Calculated properties

* Be2ZnCd3Te6 (space group P1): DFT-PBEsol orientationally averaged effective hole mass (harmonic average) 0.233 m0, polycrystalline shear modulus in the Voigt-Reuss-Hill approximation 21.22 GPa, E_VRH 55.44 GPa, highest Gamma-point phonon wavenumber of the calculated cell 457.2 cm⁻¹, mixing enthalpy with respect to Imm2 BeZn₂Te₃ and Imm2 BeCd₂Te₃ 4.015 meV atom⁻¹, Voigt-Reuss-Hill Poisson ratio ν_VRH 0.306
* Al₂CuRu (space group Amm2, no. 38), neutral Cu-on-Al antisite defect (next to 6 Cu and 2 Ru), 24-atom cell, from the pure elements: PET-OMAD-S (machine-learned potential) ΔE_f 0.85 eV
* Ga₅InAs₃Sb₃ (space group P3m1, no. 156), substitutional S impurity at the Sb site (site 2 of 3), 1 in 9: MACE-MPA-0 (machine-learned potential) substitution energy -0.43 eV
* Sn2Si3GeN8 (space group Pm), neutral Sn interstitial, 28-atom cell: DFT-r2SCAN computed widest DOS gap near the Fermi level E_F 1.183 eV, computed HOMO-LUMO energy gap ΔE_HL 1.183 eV
* Bi₃SbSe₂Te₄ (space group Cm, no. 8), (010) surface, 6.4 Å film: DFT-PBE electron affinity χ 4.12 eV
* A15 AlNb₃: DFT-PBEsol D(E) averaged from about 0.4 eV below to about 0.4 eV above E_F 1.262 states/eV per atom
* Mg3Sc (space group Pm-3m), Pb substituting for Mg, 1 in 24: DFT-PBEsol D(E) averaged from about 0.4 eV below to about 0.4 eV above E_F 0.820 states/eV per atom
* TlAlPAs (space group P3m1), neutral Tl vacancy, 36-atom cell: DFT-PBEsol mean outward displacement of first-shell atoms from the defect site -0.526 Å, maximum host-atom displacement 0.694 Å